Simulation summary

| formula | symmetry | method | formation energy from the elements [eV atom⁻¹] |
|---|---|---|---|
| MgCdCl4 | C2/m | SevenNet-0+D3(BJ) (machine-learned potential) | -1.64 |
| antiperovskite SnSr3O | - | r2SCAN | -1.70 |